DFT results

crystal  system  theory  remark  result
SiClOC(CH3)(CHC(CH3)(O))(a) → acac(a) + SiCl(a) on CoSi2 (110) with Co/Si termination  acac: acetylacetonate  rev-vdW-DF2  -  O-Si bond length in the transition state (breaking bond) 2.76 angstrom; abs(ν_imag) at the TS, rigid slab 97 cm⁻¹; transition-state net Bader charge of the adsorbate -1.97 e; zero-point energy contribution to the forward activation barrier -0.04 eV
SiClOH(ads) → OH(ads) + SiCl(ads) on Mo3Si(110) with Si termination  -  rev-vdW-DF2  -  O-Si bond length in the transition state (breaking bond) 2.27 angstrom; abs(ν_imag) at the TS, rigid slab 106 cm⁻¹; transition-state net Bader charge of the adsorbate -0.80 e; zero-point energy contribution to the forward activation barrier -0.03 eV
SiH2OC(CH3)(CHC(CH3)(O))(a) → acac(a) + SiH2(a) on NiSi (111) with Ni/Si termination  acac: acetylacetonate  rev-vdW-DF2  a lower path, on which other bonds change too, may exist  O-Si bond length in the transition state (breaking bond) 2.28 angstrom; abs(ν_imag) at the TS, rigid slab 192 cm⁻¹; transition-state net Bader charge of the adsorbate -1.65 e; zero-point energy contribution to the forward activation barrier -0.03 eV
the reaction Si(CH3)2(OC(CH3)(CHC(CH3)(O)))* → acac* + Si(CH3)2* on Ni(111)  acac: acetylacetonate  rev-vdW-DF2  -  O-Si bond length in the transition state (breaking bond) 2.49 angstrom; abs(ν_imag) at the TS, rigid slab 90 cm⁻¹; transition-state net Bader charge of the adsorbate -0.48 e; zero-point energy contribution to the forward activation barrier -0.05 eV
the reaction SiHOC(CH3)(CHC(CH3)(O))* → acac* + SiH* on Rh(111)  acac: acetylacetonate  rev-vdW-DF2  the saddle has no imaginary mode on a rigid slab  O-Si bond length in the transition state (breaking bond) 2.20 angstrom; transition-state net Bader charge of the adsorbate 0.17 e; zero-point energy contribution to the forward activation barrier -0.04 eV
dissociation of adsorbed SiClOH into adsorbed OH and adsorbed SiCl on the Ru/Si-terminated (110) surface of CsCl-type RuSi  -  rev-vdW-DF2  -  O-Si bond length in the transition state (breaking bond) 2.25 angstrom; abs(ν_imag) at the TS, rigid slab 196 cm⁻¹; transition-state net Bader charge of the adsorbate -0.21 e; zero-point energy contribution to the forward activation barrier -0.02 eV
the reaction SiOH* → OH* + Si* on Si-terminated Mo5Si3(110)  -  rev-vdW-DF2  -  O-Si bond length in the transition state (breaking bond) 2.71 angstrom; abs(ν_imag) at the TS, rigid slab 81 cm⁻¹; transition-state net Bader charge of the adsorbate -0.61 e; zero-point energy contribution to the forward activation barrier -0.03 eV
decomposition of adsorbed Si(CH3)3(OC(CH3)(CHC(CH3)(O))) to adsorbed acetylacetonate and adsorbed Si(CH3)3 on Mo(110)  acac: acetylacetonate  rev-vdW-DF2  it probably has a faster way to split  O-Si bond length in the transition state (breaking bond) 1.90 angstrom; abs(ν_imag) at the TS, rigid slab 113 cm⁻¹; transition-state net Bader charge of the adsorbate -1.49 e; zero-point energy contribution to the forward activation barrier -0.02 eV